crystal	symmetry	system	method	remark	result
MoGeO4	Cmmm, orthorhombic	-	PBE	-	N(E) within ~0.2 eV of E_F 0.435 states/eV per atom
TiSn2S3Se3	P3m1, trigonal	-1.5% (0001) biaxial strain	PBE+D3(BJ)	-	volume per atom 22 Å^3/atom
aluminium tantalate (AlTaO4)	Cmc2_1, orthorhombic	under 6 GPa pressure	PBEsol	-	electron band mass 2.02 mₑ
PbInO3	Pm-3m, cubic	-	PBEsol	-	volume per atom 14 Å^3/atom
SbFeO3	R3c, rhombohedral	+1% (0001) biaxial strain	revTPSS	-	theoretical VBM–CBM gap 1.2 eV
aluminium oxide (Al2O3)	P3_121, trigonal	-	PBEsol	doubtful	hole effective mass m_h* harmonically averaged over directions 4.772 mₑ
SnGeSb4Te8	-	two-dimensional structure	r2SCAN	doubtful: the k-points may have missed a band edge, or a crossing of bands	electron affinity (EA) 4.1 eV
KYHf2S6	Amm2, orthorhombic	-	PBEsol	-	hole effective mass m_h* harmonically averaged over directions 0.812 mₑ